[SG4] RuB [P-6m2] (remark: without LO-TO splitting): highest optical phonon frequency at Γ = 571 cm^-1
[evGW0@PBEsol] Hg₂Mg₄S₃Se₃ [P3m1]: computed min. direct gap = 1.732 eV